First-principles data

crystal	symmetry	case	method	remark	result	measured
monoclinic Y2ZrGeSe6	No. 13	-	HSE06+D3	-	theoretical direct gap Eg^dir 1.07 eV; calculated density 5.20 g/cc	-
Ni2Cr2Se5	C2/m	-	r2SCAN+rVV10	the magnetic order is undecided	maximum atomic magnetic moment μ_max 2.91 Bohr magnetons; volume magnetization μ0M 0.22 T	-
orthorhombic Co3Cu5	No. 47	double counting: fixed, bands: pbesol, kelvin: 600	PBEsol+DMFT at 600 K with a fixed double counting	-	magnetic-ion contribution to the states at the poorer edge of the DMFT gap (0 if there is no gap or a wide band sets it) 0.00 %	-
ZrNiCu2	Cm	-	GGA-PBEsol	-	ΔHf -0.26 eV per atom	-
trigonal In2V2Te5	No. 156	-	r2SCAN+rVV10	-	ΔHf -0.48 eV per atom	-
rhombohedral Zr3O	No. 148	-	r²SCAN	-	bulk modulus B0 140 GPa	-
tetragonal rhenium dinitride	No. 127	-	HSE06	-	theoretical band gap 0.00 eV	-
Mn3SiB	P-6m2	(20-23) surface	r²SCAN	-	specific surface energy 1.74 J m-2	-
monoclinic MgFeCu2	No. 8	-	r²SCAN	-	calculated density 6.29 g/cc; energy above the convex hull of competing phases 48 meV per atom; E_coh per atom 3.59 eV per atom; N(EF) 0.44 per eV per atom	-
monoclinic Tl6Se2S (20-1)	No. 12	-	r2SCAN+rVV10	-	ionization potential (IP) 4.13 eV	-
T-La2CuO4	I4/mmm	-	r2SCAN+U	-	theoretical direct gap Eg^dir 1.79 eV	-
rhombohedral Zn2ScAlSeS4	No. 160	-	optB86b-vdW	-	ΔHf -1.15 eV per atom	-
Y2TaS5	P-3	-	r2SCAN+rVV10	-	volume per atom 23.2 Å³/atom	-
monoclinic RbLiCoMnSe3	No. 12	-	r²SCAN	-	calculated density 3.93 g/cc; E_coh per atom 3.55 eV per atom	-
orthorhombic Mn3BN	No. 63	double counting: fixed, bands: pbesol, kelvin: 600	PBEsol+DMFT at 600 K with a fixed double counting	-	magnetic-ion contribution to the states at the poorer edge of the DMFT gap (0 if there is no gap or a wide band sets it) 0.00 %	-
monoclinic Co3In2P4	No. 11	-	r2SCAN+rVV10	-	volume per atom 15.2 Å³/atom	-
monoclinic BaIn2ZrSe6	No. 11	-	r²SCAN	-	theoretical band gap 1.27 eV	-
monoclinic V2WO7	No. 14	-	r2SCAN+U+rVV10	-	volume per atom 10.9 Å³/atom	-
MgFeGe	P4/nmm	-	r²SCAN	-	volume per atom 16.0 Å³/atom	-
LiPb4MnTa5S11	R3m	-	r2SCAN+rVV10	-	volume per atom 20.1 Å³/atom	-
rhombohedral LuGa3O6	No. 146	-	r²SCAN	-	volume per atom 10.5 Å³/atom	-
CrRuSbO7	P2/c	-	r2SCAN+U+rVV10	-	volume per atom 10.5 Å³/atom	-
HfZr4C4	P41	-	r²SCAN	-	ΔHf -0.97 eV per atom	-
Sr2YAlO5	Fmmm	-	r²SCAN	-	calculated density 5.11 g/cc; energy above the convex hull of competing phases 56 meV per atom; E_coh per atom 6.16 eV per atom	-
tetragonal KNa2VO4	No. 121	-	r²SCAN	-	volume per atom 14.9 Å³/atom	-
trigonal plumbic oxide	No. 164	-	HSE06	-	theoretical direct gap Eg^dir 1.44 eV; theoretical Eg (with SOC) 1.36 eV	PbO2 (β, P42/mnm): optical gap 1.7 eV
monoclinic BiRuO3F	No. 9	-	r²SCAN	-	altermagnetic (AM) stabilisation energy ΔE = min(E_non-AM) − min(EAM) -44.7 meV per magnetic atom	-
tetragonal Nb11O13	No. 123	-	r²SCAN	-	ΔHf -2.35 eV per atom	-
triclinic YRuVO6	No. 2	-	r²SCAN	-	theoretical band gap 0.00 eV	-
cubic cobalt monotelluride	No. 216	-	r²SCAN	-	volume per atom 26.2 Å³/atom	-
Re2TcO6	P-31m	(21-30) surface	r²SCAN	-	specific surface energy 2.01 J m-2	-
hexagonal Cr8Ga4CN3	No. 194	-	r²SCAN	-	calculated density 6.62 g/cc; energy above the convex hull of competing phases 21 meV per atom; E_coh per atom 4.20 eV per atom; N(EF) 0.34 per eV per atom	-